First-principles data

## isolated Pb atom in bulk Ag subjected to −0.5 GPa at 295 °C
Our DFT code (LDA) results
remark: positive pressure is hydrostatic tension
solute relaxation volume (ΔV$_{rel}$): 9.65 Å³
attempt rate: 1.74 THz
impurity diffusion activation energy: 1.58 eV
log₁₀ D$_{solute}$ (cm²/s): -16.10

## PbRb$_{2}$Te$_{2}$ (space group Pnma, orthorhombic)
HSE06 results
calculated smallest valence-to-conduction band separation at the same k-point: 1.54 eV

## 10 µm wurtzite AlN layer with a doping concentration of 1×10¹⁶ cm⁻³
VASP (PBE) results
breakdown voltage V$_{B}$: 4500 V
peak electric field at breakdown: 5.59 MV/cm
log₁₀ of the tunnelling current density J$_{t}$ at the breakdown voltage: -5.46 A/cm²
electric field at α$_{n}$ = 10⁴ cm⁻¹: 5.63 MV/cm

## Br$_{2}$La$_{2}$P (space group P$\bar{3}$m1, trigonal)
vdW-DF3-opt2 results
E$_{f}$: -1.86 eV/atom

## CdPd$_{5}$Se (space group P4/mmm, tetragonal)
r2SCAN results
magnetization M: 0.00 μB per atom

## AuLuPb (space group F$\bar{4}$3m, cubic), (111) surface
r2SCAN+rVV10 results
specific surface energy: 1.36 J/m2

## ZrW2 (space group Fd-3m)
PBE results
E$_{f}$: -0.14 eV/atom

## STF-type SiO$_{2}$ (310 K, 0.7 bar)
PBE-D3(BJ) results
excess energy over the quartz structure: 10.8 kJ/mol per T

## rock salt TeY (space group Fm$\bar{3}$m, cubic), (100) surface
PBE results
specific surface energy: 0.25 J/m2

## Na$_{2}$O$_{2}$ (space group P6$_{3}$/mmc, hexagonal)
r2SCAN results
D$_{calc}$: 2.65 g/cm3
ΔE vs. competing phases: 15 meV atom⁻¹
atomization energy per atom: 3.14 eV/atom
experiment: Na2O2 (hexagonal, P-62m): density 2.6 g/cm³

## niobium-doped WS$_{2}$ with a dopant concentration of 10^17 cm⁻³, grown at 900 °C and anion share 0.7
Our DFT code (r2SCAN) results
remark: an upper limit
compensating charge density (log10 of the value in cm⁻³): 12

## surface of Cl–Si(O)–CH$_{2}$–Si–F dimers subjected to a strain of +1.2%
PBE results
ΔE(strain + steric): 1.03 eV per dimer
ionization energy: 5.18 eV

## Si with 1 B and 2 Zn added and 1 host atom(s) removed (charge state +1, configuration 047710)
Our DFT code (PBEsol) results
energy difference ΔE with respect to the starting configuration: -0.36 eV

## +2%-strained Al$_{26}$Ga$_{19}$In$_{3}$N$_{48}$ containing Sn as an impurity
HSE (32% exact exchange) results
energy referenced to the fully relaxed bulk binaries: 50 meV per cation

## HgNb2Te4 (space group P3m1)
vdW-DF3-opt2 results
D$_{calc}$: 7.57 g/cm3
ΔE vs. competing phases: 54 meV atom⁻¹
DOS at the Fermi level: 1.05 per eV per atom

## F$_{6}$TiTl$_{2}$ (space group P$\bar{3}$m1, trigonal)
r2SCAN results
average volume per atom: 16.1 Å3/atom

## HeTi4Al4 (space group I4/mmm)
r2SCAN results
D$_{calc}$: 3.72 g/cm3
atomization energy per atom: 3.63 eV/atom
DOS at the Fermi level: 0.531 per eV per atom

## AuLiO$_{2}$ (space group C2/m, monoclinic), (20$\bar{1}$) surface
r2SCAN+rVV10 results
specific surface energy: 0.66 J/m2

## B$_{2}$CCu$_{2}$La (space group I4/mmm, tetragonal)
r2SCAN results
magnetization M: 0.00 μB per atom

## AsCa$_{2}$I (space group R$\bar{3}$m, rhombohedral)
r2SCAN+rVV10 results
D$_{calc}$: 3.85 g/cm3
ΔE vs. competing phases: -42 meV atom⁻¹
atomization energy per atom: 3.89 eV/atom

## Ti5SbTe2 (space group I4/mcm)
r2SCAN results
E$_{f}$: -0.48 eV/atom

## GaSe, doped with 10^17.56 cm⁻³ Cd, grown at 900 °C with anion share 0.75 and 10^−2.5 bar of hydrogen
VASP (PBEsol) results
log10 of the hole concentration in cm⁻³: 16.66
compensating charge density (log10 of the value in cm⁻³): 17.48
chemical-potential supersaturation: -0.348 eV

## SbThZr$_{3}$ (space group I4/mmm, tetragonal), without spin polarization
r2SCAN+rVV10 results
calculated electronic band gap: 0.00 eV

## I$_{6}$PbTh (space group P$\bar{3}$1c, trigonal)
r2SCAN results
average volume per atom: 46.4 Å3/atom